When W substituting for Cu in stannite Cu2ZnGeS4 (I-42m) (1 in 8) is calculated with r2SCAN (remark: doubtful: a missing or small moment may come from starting with too little spin, or none), the substitution energy is 3.54 eV.
We ran PBEsol on substitutional Rb on the K site in potassium iodate (R3c) (1 in 6) and found that its substitution energy is -0.02 eV.
When In substituting for Ge in SrSnGeO5 (C2/c) (1 in 4) is calculated with HSE06, the substitution energy is 4.06 eV.
We ran r2SCAN on the Hf_W defect in wolframite-type WMgO4 (1 in 8) (remark: doubtful: two programs disagree under PBEsol) and found that its substitution energy is 1.45 eV.